crystal	functional	conduction band discontinuity ΔE_c (positive if higher in In₀.₆₈₇₅Al₀.₃₁₂₅P) [eV]	valence band discontinuity ΔE_v (positive if higher in In₀.₇₅Ga₀.₂₅P) [eV]	theoretical band gap of In₀.₇₅Ga₀.₂₅P [eV]	theoretical band gap of In₀.₆₈₇₅Al₀.₃₁₂₅P [eV]
In0.75Ga0.25P/In0.6875Al0.3125P on GaP0.5Sb0.5(001)	HSE06 + SOC	0.365	0.133	1.568	2.066